DFT results

one-shot HSE06 on r²SCAN+rVV10 orbitals and geometries gives a free-standing HfO2 slab (parent phase: polar orthorhombic Pca21, orientation: (011), cation layers: 8) (polar axis [001], 1 added O (peroxo) per side per 37 Å² cell) (remark: not checked against measurements) an E_rel of the parent crystal (reference: bulk monoclinic P21/c) of 71.9 meV per cation.
PBEsol on r²SCAN+rVV10 geometries predicts that a free-standing Hf0.5Zr0.5O2 slab (parent phase: non-polar orthorhombic Pbcn, orientation: (110), cation layers: 2) (bare slab with cations ordered in alternating Hf and Zr planes, Miller indices for a 5.0 × 5.7 × 5.2 Å cell) (remark: not checked against measurements) has an E_rel of the parent crystal (reference: bulk monoclinic P21/c) of 146.6 meV per cation.
PBEsol on r²SCAN+rVV10 geometries predicts that an isolated slab with 7 metal-atom layers built from bulk Fm-3m ZrO2 in the (110) orientation (clean surface, symmetry-constrained) (remark: not checked against measurements) has an E_rel of the parent crystal (reference: bulk monoclinic P21/c) of 143.3 meV per cation.